Calculated properties

Crystal  Theory  Ni-C bond length in the transition state (breaking bond) [Å]  Absolute value of the transition-state imaginary frequency, frozen slab [1/cm]  Transition-state net Bader charge of the adsorbate [e]  ΔE_ZPE‡ for the forward reaction [eV]
reaction Ni(CH2CHCH2)* → Ni* + CH2CHCH2* on Al-terminated Ni2Al3(10-11)  rev-vdW-DF2  3.35  74  -2.48  -0.03